DFT results

monoclinic Ge3PbTe4 [Pm] | PBEsol | energy relative to the R3m order: -22.61 meV/atom
orthorhombic AlGa3N3P [Imm2], ordered, space group Cm, 42% unlike pairs | HSE06 (remark: doubtful: it includes the strain energy of another functional's geometry) | energy relative to the R3m order: 24.81 meV/atom